With vdW-DF3-opt2, we obtain for CaNi5Sc4(110) surface (space group #123) (6.7 Å thick) (remark: doubtful: it includes the strain energy of another functional's geometry) a surface energy per unit area of 1.42 J/m².
Calculations on NiPd5(101) surface (space group #123) (7.9 Å thick) with PBEsol yield a surface energy per unit area of 2.04 J/m².
Calculations on the (10-10) surface of ScS (space group P63/mmc) (6.1 Å film) with r2SCAN yield a surface energy per unit area of 0.94 J/m².
Calculations on Al2SeSi(110) surface (space group #122) (10.1 Å thick) with SevenNet-l3i5 (machine-learned potential) yield a surface energy per unit area of 0.56 J/m².
With r2SCAN, we obtain for the (100) surface of BaMnRuP2 (space group I-4m2) (5.8 Å film) (remark: doubtful: it includes the strain energy of another functional's geometry) a surface energy per unit area of 1.34 J/m².
Calculations on Al5CoNi2Ru2(110) surface (space group #99) (8.3 Å thick) with HSEsol (remark: doubtful: it includes the strain energy of another functional's geometry) yield a surface energy per unit area of 2.38 J/m².
Calculations on Mo4Nb2W3(11-20) surface (space group #164) (4.5 Å thick) with PET-OMat-S (machine-learned potential) yield a surface energy per unit area of 2.71 J/m².
With PBEsol, we obtain for S2SnSr(010) surface (space group #11) (10.4 Å thick) a surface energy per unit area of 0.66 J/m².
Calculations on InSSbSn(11-20) surface (space group #160) (9.5 Å thick) with r2SCAN yield a surface energy per unit area of 0.25 J/m².
With PBEsol, we obtain for CuPt4(101) surface (space group #87) (9.8 Å thick) a surface energy per unit area of 2.45 J/m².
With PBEsol, we obtain for AlIrRhZn(110) surface (space group #216) (4.2 Å thick) a surface energy per unit area of 2.32 J/m².
Calculations on Au3Cu2In(010) surface (space group #65) (6.5 Å thick) with HSE06 (remark: doubtful: it includes the strain energy of another functional's geometry) yield a surface energy per unit area of 0.73 J/m².